r2SCAN shifted to the HSE06 gap run on Li2ScNpSe4 (No. 10) finished: refractive index at long wavelengths = 2.74, electronic permittivity = 7.52, refractive index at 589 nm = 3.04, birefringence at long wavelengths = 0.505, birefringence at 589 nm = 0.909, onset of direct absorption at 1 per μm = 1.09 eV
r2SCAN shifted to the HSE06 gap run on BaZn(SeO4)2 (No. 148) finished: refractive index at long wavelengths = 1.79, electronic permittivity = 3.19, refractive index at 589 nm = 1.81, birefringence at long wavelengths = 0.050, birefringence at 589 nm = 0.053, Abbe number = 51
r2SCAN+rVV10 shifted to the HSE06 gap run on TlF5 (Cm) finished: refractive index at long wavelengths = 1.62, electronic permittivity = 2.63, refractive index at 589 nm = 1.65, birefringence at long wavelengths = 0.190, birefringence at 589 nm = 0.204, Abbe number = 34
r2SCAN shifted to the HSE06 gap run on Na3PaF8 (No. 139) finished: refractive index at long wavelengths = 1.50, electronic permittivity = 2.24, refractive index at 589 nm = 1.51, birefringence at long wavelengths = 0.000, birefringence at 589 nm = 0.000, Abbe number = 58
r2SCAN+U+rVV10 shifted to the HSE06 gap run on Tl3Mn2Cl2F5 (No. 139) finished: refractive index at long wavelengths = 1.95, electronic permittivity = 3.80, refractive index at 589 nm = 2.00, birefringence at long wavelengths = 0.040, birefringence at 589 nm = 0.049, Abbe number = 24
r2SCAN shifted to the HSE06 gap run on Zn2ScSbO6 (No. 146) finished: refractive index at long wavelengths = 1.96, electronic permittivity = 3.85, refractive index at 589 nm = 2.00, birefringence at long wavelengths = 0.029, birefringence at 589 nm = 0.030, Abbe number = 40
r2SCAN+rVV10 shifted to the HSE06 gap run on C10H10N4O6Zn (No. 14) finished: refractive index at long wavelengths = 1.76, electronic permittivity = 3.08, refractive index at 589 nm = 1.79, birefringence at long wavelengths = 0.358, birefringence at 589 nm = 0.386, Abbe number = 31
r2SCAN+rVV10 shifted to the HSE06 gap run on ordered Rb1.5Li1.5Sb (No. 166) finished: refractive index at long wavelengths = 2.44, electronic permittivity = 5.95, refractive index at 589 nm = 3.17, birefringence at long wavelengths = 0.021, birefringence at 589 nm = 0.204, onset of direct absorption at 1 per μm = 1.87 eV
r2SCAN+rVV10 shifted to the HSE06 gap run on C26H26N2O3S (No. 1) finished: refractive index at long wavelengths = 2.03, electronic permittivity = 4.11, birefringence at long wavelengths = 0.897, birefringence at 589 nm = 2.760, onset of direct absorption at 1 per μm = 2.30 eV, theoretical onset above band gap = 0.06 eV
r2SCAN shifted to the HSE06 gap run on NaMoO2(PO4) (No. 14) finished: refractive index at long wavelengths = 1.87, electronic permittivity = 3.51, refractive index at 589 nm = 1.92, birefringence at long wavelengths = 0.095, birefringence at 589 nm = 0.098, Abbe number = 25
r2SCAN+rVV10 shifted to the HSE06 gap run on C9H8N2O7 (No. 43) finished: refractive index at long wavelengths = 1.65, electronic permittivity = 2.71, refractive index at 589 nm = 1.67, birefringence at long wavelengths = 0.113, birefringence at 589 nm = 0.123, Abbe number = 51
r2SCAN+rVV10 shifted to the HSE06 gap run on TaNSe (No. 166) finished: refractive index at long wavelengths = 3.54, electronic permittivity = 12.6, refractive index at 589 nm = 4.05, birefringence at long wavelengths = 0.588, birefringence at 589 nm = 0.702, onset of direct absorption at 1 per μm = 1.27 eV
r2SCAN+rVV10 shifted to the HSE06 gap run on MgAl2Se4 (No. 121) finished: refractive index at long wavelengths = 2.28, electronic permittivity = 5.18, refractive index at 589 nm = 2.38, birefringence at long wavelengths = 0.015, birefringence at 589 nm = 0.022, Abbe number = 17
r2SCAN+rVV10 shifted to the HSE06 gap run on TaP4S6Cl5 (No. 2) finished: refractive index at long wavelengths = 2.26, electronic permittivity = 5.10, refractive index at 589 nm = 2.39, birefringence at long wavelengths = 0.200, birefringence at 589 nm = 0.242, Abbe number = 12
r2SCAN shifted to the HSE06 gap run on CoPS (No. 31) finished: refractive index at long wavelengths = 3.76, electronic permittivity = 14.1, refractive index at 589 nm = 4.58, birefringence at long wavelengths = 0.167, birefringence at 589 nm = 0.618, onset of direct absorption at 1 per μm = 1.89 eV
r2SCAN+rVV10 shifted to the HSE06 gap run on Tl2AgBr3Cl (No. 38) finished: refractive index at long wavelengths = 2.72, electronic permittivity = 7.41, refractive index at 589 nm = 2.15, birefringence at long wavelengths = 1.006, birefringence at 589 nm = 0.139, onset of direct absorption at 1 per μm = 0.95 eV